formula  symmetry  theory  result
cubic HfRu3C  Pm-3m  PBEsol  density ρ 12.44 g cm⁻³; DOS at EF 0.27 per eV per atom
triclinic LiZnI7  P1  r²SCAN  density ρ 4.30 g cm⁻³; atomization energy per atom 1.83 eV per atom
rhombohedral ordered Rb0.5K0.5BrO3  R3m  r²SCAN  density ρ 3.61 g cm⁻³; formation energy ΔEcp relative to the most competing phases 142 meV per atom; atomization energy per atom 2.80 eV per atom
Ni3CuP8  P-1  r²SCAN  density ρ 4.50 g cm⁻³; atomization energy per atom 4.06 eV per atom; DOS at EF 0.251 per eV per atom
cubic Li2RhAs  F-43m  PBE  density ρ 6.00 g cm⁻³; formation energy ΔEcp relative to the most competing phases 83 meV per atom; atomization energy per atom 3.52 eV per atom; DOS at EF 0.51 per eV per atom
tetragonal VBO4  I-4  r²SCAN+rVV10  density ρ 2.63 g cm⁻³; formation energy ΔEcp relative to the most competing phases 35 meV per atom; atomization energy per atom 6.27 eV per atom
triclinic NaMo6S8  P-1  r²SCAN  density ρ 4.77 g cm⁻³; formation energy ΔEcp relative to the most competing phases 57 meV per atom; atomization energy per atom 4.74 eV per atom; DOS at EF 0.40 per eV per atom
triclinic La(N3)3  P-1  r²SCAN  density ρ 2.23 g cm⁻³; atomization energy per atom 4.75 eV per atom